When LaCuO2 [P63/mmc] is calculated with PET-MAD-S 1.6 (machine-learned potential), the bulk modulus is 104 GPa. Measurements on LaCuO2 (delafossite, rhombohedral, R-3m) find a bulk modulus of 154 GPa (powder, high-pressure XRD).

When the Ta-Mn-Fe-Sn compound TaMnFeSn [F4̄3m] is calculated with DFT (LDA), the bulk modulus is 246 GPa.